[G0W0@r²SCAN] Mg2SbN in #10: inelastic lifetime τ of 2 eV electrons in the G0W0 approximation = 12.6 fs, inelastic mean free path (IMFP) of 2 eV electrons from G₀W₀ = 12.5 nm, inelastic mean free path (IMFP) of 5 eV electrons from G₀W₀ = 2.9 nm, τh at 2 eV (G₀W₀) = 14.9 fs, hole IMFP at 2 eV (G0W0) = 7.2 nm
[r2SCAN] TiNb2Cu in #166 (remark: the magnetic order is undecided): net magnetic moment μ = 0.06 μB/atom
[r²SCAN+rVV10] TiV2 in #164: formation energy from the elements = 0.02 eV atom⁻¹
[HSEsol] LiThAgAs2 in #156: calculated band-gap energy = 1.19 eV
[r²SCAN+rVV10] Sr4Bi3Te in #229: density = 6.68 g/cc, E_hull (compound itself excluded from the hull) = 195 meV per atom, cohesive energy Ec = 3.32 eV atom⁻¹, density of states at the Fermi level = 0.68 per eV per atom
[r2SCAN] NaReO4 in I41/a, gap: HSE06, wavelength: 470, thickness: 500: calculated Kane energy at the minimum direct band gap = 0.00 eV
[r2SCAN] MnFeCo4 in #156: formation energy from the elements = -0.14 eV atom⁻¹
[r2SCAN] TiGa3 in #139: mean atomic volume = 15.4 Å3/atom
[r²SCAN+rVV10] CaMg2Se3 in #164: rigidity modulus = 41 GPa, Young's modulus = 102 GPa
[r2SCAN] BaSrHgGe in #74: mean atomic volume = 33.3 Å3/atom
[HSE06] AgAl3As2Se2 in #115: HSE06 lattice thermal conductivity in the a direction at 300 K from the phonon BTE = 4.17 W/(m K), phononic thermal conductivity κph parallel to the crystallographic b axis at 300 K from the BTE at the HSE06 level = 4.17 W/(m K), c-axis lattice thermal conductivity at 300 K from the Boltzmann transport equation with HSE06 = 1.33 W/(m K), phonon mean free path at 50% cumulative lattice thermal conductivity at 300 K (BTE, HSE06) = 17.5 nm, average lattice thermal conductivity without isotope scattering at 300 K from the Boltzmann transport equation using HSE06 = 3.25 W/(m K), proportion of heat-carrying phonon scattering due to 4-phonon interactions at 300 K (Peierls-Boltzmann equation, HSE06 hybrid functional) = 21.0 %
[HSE06] anatase-type tin(IV) oxide: calculated Eg (direct) = 3.86 eV; vs experimental value: SnO2 (P42/mnm): band gap 3.5 eV (n-type electrode)